Computed values

A surface C atom (bonded to 3 H, and to C of the adsorbate; 1.1 Å above the adsorbate-free surface's top heavy atom) beside reacted HCOOH (turned into C2H5O2 (with CH3 from the slab, on Si)) on amorphous SiO2 with 4.1 Si-CH3 per nm² (coverage 0.69 per nm²) was studied in r²SCAN+rVV10 (remark: one small patch, and a learned potential made the glass; other products may be lower), where its bond length C-H equals 1.09 Å and its bond length C-C (to the adsorbate) equals 1.51 Å.